Simulation summary

crystal, system, method, mean net Bader charge of Sr [e], mean net Bader charge of Hf [e], mean net Bader charge of Zr [e], mean net Bader charge of O [e]
"Sr-doped monoclinic Hf0.5Zr0.5O2 (P21/c) with 3.12% of cation sites doped, charge-compensating O vacancies on 1.56% of O sites and uncompensated O vacancies on a further 3.12%", "stress-free, one quasi-random Zr16Hf15SrO61 cell", r2SCAN+rVV10, 1.52, 2.66, 2.58, -1.36